Simulation summary

Q: What does HSE06+SOC give for holes in Ba2SrCaTe4 (space group P2/m)?
A: The highest power factor over relaxation time (300 K) is 5.5 ×10¹⁰ W/(m K² s), the highest power factor over relaxation time (600 K) is 15 ×10¹⁰ W/(m K² s) and the highest power factor over relaxation time (900 K) is 26 ×10¹⁰ W/(m K² s).